DFT results

SiC in P63mc, 4H polytype, in tension along [10-11], other stresses relaxed by RPBE (remark: the same calculation in r2SCAN missed its lab check) => ideal tensile strength (first maximum of the true stress) 47.9 GPa
TiN in Fm-3m, #225, constant hydrostatic P = 8 GPa, tension ∥ [100], other σij relaxed, σ and ε referenced to the state under P alone by RPBE (remark: not checked against measurements; in r2SCAN an instability sets in before the peak) => ideal tensile strength (first maximum of the true stress) 34.6 GPa, nominal tensile strain at the stress maximum 15 %